When a vacuum-separated Hf0.5Zr0.5O2 (-111) slab containing 6 cation layers and constructed from the monoclinic structure (space group P21/c) (Hf and Zr in alternate planes, 2×1 cell, bare, doped with 2 La for Hf and 1 O vacancy per 88 Å² cell, dopants in the second cation layer) is calculated with one-shot HSE06 on r²SCAN+rVV10 orbitals and geometries (remark: not checked against measurements), the solution energy (hexagonal La2O3 consumed, monoclinic HfO2 formed) is 0.901 eV per La.